Simulation summary

Formula & Space group & Case & Method & Remark & Result \\
\hline
diamond-cubic Ge & - & bismuth-vacancy complex, lowest formation energy configuration for each q & HSE06 & - & hydrostatic strain-induced shift in formation energy for charge state q = -2 at ΔV/V = -1.5%, with E$_F$ at the valence band maximum -35 meV; hydrostatic strain-induced shift in formation energy for charge state q = -2 at ΔV/V = +1.5%, with E$_F$ at the valence band maximum 20 meV; change in defect formation energy at -2% biaxial strain in the (001) plane, most favorable orientation, charge state -2, Fermi level at the VBM -392 meV; change in defect formation energy at +2% biaxial strain in the (001) plane, most favorable orientation, charge state -2, Fermi level at the VBM -408 meV; formation enthalpy change of the defect in charge state -2 with uniaxial loading along [110] to -1% strain, preferred orientation, Fermi energy at the valence-band edge -186 meV; formation enthalpy change of the defect in charge state -2 with uniaxial loading along [110] to +1% strain, preferred orientation, Fermi energy at the valence-band edge -124 meV \\
alpha-Al$_2$O$_3$ & R-3c & gallium substitutional on aluminum next to a silicon substitutional on aluminum, lowest formation energy configuration for each q & HSE06 & not checked against measurements & hydrostatic strain-induced shift in formation energy for charge state q = +1 at ΔV/V = -1.5%, with E$_F$ at the valence band maximum 10 meV; hydrostatic strain-induced shift in formation energy for charge state q = +1 at ΔV/V = +1.5%, with E$_F$ at the valence band maximum -8 meV; formation enthalpy change of the defect in charge state +1 with -2% equibiaxial strain in the (001) plane, Fermi energy at the valence-band edge 83 meV; formation enthalpy change of the defect in charge state +1 with +2% equibiaxial strain in the (001) plane, Fermi energy at the valence-band edge 140 meV; formation enthalpy change of the defect in charge state +1 with uniaxial loading along [100] to -1% strain, preferred orientation, Fermi energy at the valence-band edge 10 meV; formation enthalpy change of the defect in charge state +1 with uniaxial loading along [100] to +1% strain, preferred orientation, Fermi energy at the valence-band edge 21 meV \\
4H-CSi & - & oxygen substitutional on carbon next to a sulfur substitutional on carbon, lowest formation energy configuration for each q & HSE06 & not checked against measurements & hydrostatic strain-induced shift in formation energy for charge state q = +2 at ΔV/V = -1.5%, with E$_F$ at the valence band maximum 230 meV; hydrostatic strain-induced shift in formation energy for charge state q = +2 at ΔV/V = +1.5%, with E$_F$ at the valence band maximum -225 meV; formation enthalpy change of the defect in charge state +2 with -2% equibiaxial strain in the (001) plane, Fermi energy at the valence-band edge 678 meV; formation enthalpy change of the defect in charge state +2 with +2% equibiaxial strain in the (001) plane, Fermi energy at the valence-band edge -378 meV; formation enthalpy change of the defect in charge state +2 with uniaxial loading along [100] to -1% strain, preferred orientation, Fermi energy at the valence-band edge 150 meV; formation enthalpy change of the defect in charge state +2 with uniaxial loading along [100] to +1% strain, preferred orientation, Fermi energy at the valence-band edge -172 meV \\
monoclinic HfO2 & P21/c & S on O's site next to Sn on Hf's site, in its lowest form at each charge & HSE06 & not checked against measurements & hydrostatic strain-induced shift in formation energy for charge state q = -2 at ΔV/V = -1.5%, with E$_F$ at the valence band maximum 346 meV; hydrostatic strain-induced shift in formation energy for charge state q = -2 at ΔV/V = +1.5%, with E$_F$ at the valence band maximum -342 meV; formation enthalpy change of the defect in charge state -2 with -2% equibiaxial strain in the (001) plane, Fermi energy at the valence-band edge 1115 meV; formation enthalpy change of the defect in charge state -2 with +2% equibiaxial strain in the (001) plane, Fermi energy at the valence-band edge -1071 meV; change in defect formation energy at -1% strain under uniaxial stress along [100], charge state -2, Fermi level at the VBM 151 meV; change in defect formation energy at +1% strain under uniaxial stress along [100], charge state -2, Fermi level at the VBM -167 meV \\
wurtzite AlN & P63mc & Si on Al's site next to Ti on Al's site, in its lowest form at each charge & HSE06 & not checked against measurements & hydrostatic strain-induced shift in formation energy for charge state q = +1 at ΔV/V = -1.5%, with E$_F$ at the valence band maximum 26 meV; hydrostatic strain-induced shift in formation energy for charge state q = +1 at ΔV/V = +1.5%, with E$_F$ at the valence band maximum -24 meV; formation enthalpy change of the defect in charge state +1 with -2% equibiaxial strain in the (001) plane, Fermi energy at the valence-band edge -26 meV; formation enthalpy change of the defect in charge state +1 with +2% equibiaxial strain in the (001) plane, Fermi energy at the valence-band edge 28 meV; formation enthalpy change of the defect in charge state +1 with uniaxial loading along [100] to -1% strain, preferred orientation, Fermi energy at the valence-band edge -26 meV; formation enthalpy change of the defect in charge state +1 with uniaxial loading along [100] to +1% strain, preferred orientation, Fermi energy at the valence-band edge -12 meV \\
B4 OZn & - & silver substitutional on zinc next to a fluorine substitutional on oxygen, lowest formation energy configuration for each q & HSE06 & not checked against measurements & ΔE$_f$ (q = 0) at a hydrostatic volume change ΔV/V$_0$ = -1.5% 152 meV; ΔE$_f$ (q = 0) at a hydrostatic volume change ΔV/V$_0$ = +1.5% -150 meV; ΔE$_{form}$ (-2% biaxial strain, (001) plane, q = 0) 178 meV; ΔE$_{form}$ (+2% biaxial strain, (001) plane, q = 0) -236 meV; ΔE$_{form}$ (-1% strain, uniaxial stress ∥ [100], q = 0, most stable orientation) 26 meV; ΔE$_{form}$ (+1% strain, uniaxial stress ∥ [100], q = 0, most stable orientation) -35 meV \\
diamond cubic Si & - & selenium substitutional next to a tin substitutional, lowest formation energy configuration for each q & HSE06 & - & hydrostatic strain-induced shift in formation energy for charge state q = +2 at ΔV/V = -1.5%, with E$_F$ at the valence band maximum 156 meV; hydrostatic strain-induced shift in formation energy for charge state q = +2 at ΔV/V = +1.5%, with E$_F$ at the valence band maximum -153 meV; change in defect formation energy at -2% biaxial strain in the (001) plane, most favorable orientation, charge state +2, Fermi level at the VBM 441 meV; change in defect formation energy at +2% biaxial strain in the (001) plane, most favorable orientation, charge state +2, Fermi level at the VBM 69 meV; formation enthalpy change of the defect in charge state +2 with uniaxial loading along [110] to -1% strain, preferred orientation, Fermi energy at the valence-band edge 203 meV; formation enthalpy change of the defect in charge state +2 with uniaxial loading along [110] to +1% strain, preferred orientation, Fermi energy at the valence-band edge 14 meV \\
zinc-blende InP & F-43m & Mg on In's site next to a vacancy of P, in its lowest form at each charge & HSE06 & - & hydrostatic strain-induced shift in formation energy for charge state q = +2 at ΔV/V = -1.5%, with E$_F$ at the valence band maximum 141 meV; hydrostatic strain-induced shift in formation energy for charge state q = +2 at ΔV/V = +1.5%, with E$_F$ at the valence band maximum -146 meV; change in defect formation energy at -2% biaxial strain in the (001) plane, most favorable orientation, charge state +2, Fermi level at the VBM 284 meV; change in defect formation energy at +2% biaxial strain in the (001) plane, most favorable orientation, charge state +2, Fermi level at the VBM 39 meV; formation enthalpy change of the defect in charge state +2 with uniaxial loading along [110] to -1% strain, preferred orientation, Fermi energy at the valence-band edge 134 meV; formation enthalpy change of the defect in charge state +2 with uniaxial loading along [110] to +1% strain, preferred orientation, Fermi energy at the valence-band edge 8 meV \\
diamond (C) & - & boron substitutional next to an oxygen substitutional, lowest formation energy configuration for each q & HSE06 & - & ΔE$_f$ (q = 0) at a hydrostatic volume change ΔV/V$_0$ = -1.5% 166 meV; ΔE$_f$ (q = 0) at a hydrostatic volume change ΔV/V$_0$ = +1.5% -165 meV; strain-induced change in formation energy of the defect in charge state 0, most favourable orientation, (001) biaxial strain of -2% 299 meV; strain-induced change in formation energy of the defect in charge state 0, most favourable orientation, (001) biaxial strain of +2% -444 meV; ΔE$_{form}$ (-1% strain, uniaxial stress ∥ [110], q = 0, most stable orientation) 16 meV; ΔE$_{form}$ (+1% strain, uniaxial stress ∥ [110], q = 0, most stable orientation) -194 meV \\
zinc-blende AsGa & F-43m & tellurium substitutional on arsenic next to interstitial hydrogen, lowest formation energy configuration for each q & HSE06 & the pair may not be bound & hydrostatic strain-induced shift in formation energy for charge state q = +2 at ΔV/V = -1.5%, with E$_F$ at the valence band maximum 190 meV; hydrostatic strain-induced shift in formation energy for charge state q = +2 at ΔV/V = +1.5%, with E$_F$ at the valence band maximum -183 meV; change in defect formation energy at -2% biaxial strain in the (001) plane, most favorable orientation, charge state +2, Fermi level at the VBM 421 meV; change in defect formation energy at +2% biaxial strain in the (001) plane, most favorable orientation, charge state +2, Fermi level at the VBM -24 meV; formation enthalpy change of the defect in charge state +2 with uniaxial loading along [110] to -1% strain, preferred orientation, Fermi energy at the valence-band edge 177 meV; formation enthalpy change of the defect in charge state +2 with uniaxial loading along [110] to +1% strain, preferred orientation, Fermi energy at the valence-band edge -20 meV \\
alpha-quartz O$_2$Si & - & aluminum substitutional on silicon next to an aluminum substitutional on silicon, lowest formation energy configuration for each q & HSE06 & the supercell may bias an open shell's anisotropy; not checked against measurements & hydrostatic strain-induced shift in formation energy for charge state q = -1 at ΔV/V = -1.5%, with E$_F$ at the valence band maximum 62 meV; hydrostatic strain-induced shift in formation energy for charge state q = -1 at ΔV/V = +1.5%, with E$_F$ at the valence band maximum -65 meV; formation enthalpy change of the defect in charge state -1 with -2% equibiaxial strain in the (001) plane, Fermi energy at the valence-band edge 172 meV; formation enthalpy change of the defect in charge state -1 with +2% equibiaxial strain in the (001) plane, Fermi energy at the valence-band edge -205 meV; formation enthalpy change of the defect in charge state -1 with uniaxial loading along [100] to -1% strain, preferred orientation, Fermi energy at the valence-band edge 33 meV; formation enthalpy change of the defect in charge state -1 with uniaxial loading along [100] to +1% strain, preferred orientation, Fermi energy at the valence-band edge -71 meV \\
α-GaN & - & tin substitutional on gallium next to a nitrogen self-interstitial, lowest formation energy configuration for each q & HSE06 & not checked against measurements & ΔE$_f$ (q = 0) at a hydrostatic volume change ΔV/V$_0$ = -1.5% 301 meV; ΔE$_f$ (q = 0) at a hydrostatic volume change ΔV/V$_0$ = +1.5% -290 meV; ΔE$_{form}$ (-2% biaxial strain, (001) plane, q = 0) 818 meV; ΔE$_{form}$ (+2% biaxial strain, (001) plane, q = 0) -751 meV; ΔE$_{form}$ (-1% strain, uniaxial stress ∥ [100], q = 0, most stable orientation) 129 meV; ΔE$_{form}$ (+1% strain, uniaxial stress ∥ [100], q = 0, most stable orientation) -145 meV \\
baddeleyite (O$_2$Zr) & - & nitrogen substitutional on oxygen next to a tantalum substitutional on zirconium, lowest formation energy configuration for each q & HSE06 & not checked against measurements & ΔE$_f$ (q = 0) at a hydrostatic volume change ΔV/V$_0$ = -1.5% -51 meV; ΔE$_f$ (q = 0) at a hydrostatic volume change ΔV/V$_0$ = +1.5% 56 meV; ΔE$_{form}$ (-2% biaxial strain, (001) plane, q = 0) -126 meV; ΔE$_{form}$ (+2% biaxial strain, (001) plane, q = 0) 130 meV; ΔE^f (q = 0, σ ∥ [100], ε = -1%) -15 meV; ΔE^f (q = 0, σ ∥ [100], ε = +1%) 18 meV \\
beta-Ga$_2$O$_3$ & C2/m & magnesium substitutional on gallium next to a zinc substitutional on gallium, lowest formation energy configuration for each q & HSE06 & the spin is unsure; the supercell may bias an open shell's anisotropy; not checked against measurements & ΔE$_f$ (q = 0) at a hydrostatic volume change ΔV/V$_0$ = -1.5% 141 meV; ΔE$_f$ (q = 0) at a hydrostatic volume change ΔV/V$_0$ = +1.5% -144 meV; ΔE$_{form}$ (-2% biaxial strain, (001) plane, q = 0) 343 meV; ΔE$_{form}$ (+2% biaxial strain, (001) plane, q = 0) -456 meV; ΔE^f (q = 0, σ ∥ [100], ε = -1%) 92 meV; ΔE^f (q = 0, σ ∥ [100], ε = +1%) -97 meV \\
cubic O$_3$Y$_2$ & - & nitrogen substitutional on oxygen next to a silicon substitutional on yttrium, lowest formation energy configuration for each q & HSE06 & the supercell may bias an open shell's anisotropy; not checked against measurements & hydrostatic strain-induced shift in formation energy for charge state q = +1 at ΔV/V = -1.5%, with E$_F$ at the valence band maximum -154 meV; hydrostatic strain-induced shift in formation energy for charge state q = +1 at ΔV/V = +1.5%, with E$_F$ at the valence band maximum 138 meV; change in defect formation energy at -2% biaxial strain in the (001) plane, most favorable orientation, charge state +1, Fermi level at the VBM -287 meV; change in defect formation energy at +2% biaxial strain in the (001) plane, most favorable orientation, charge state +1, Fermi level at the VBM 161 meV; formation enthalpy change of the defect in charge state +1 with uniaxial loading along [110] to -1% strain, preferred orientation, Fermi energy at the valence-band edge -70 meV; formation enthalpy change of the defect in charge state +1 with uniaxial loading along [110] to +1% strain, preferred orientation, Fermi energy at the valence-band edge 12 meV \\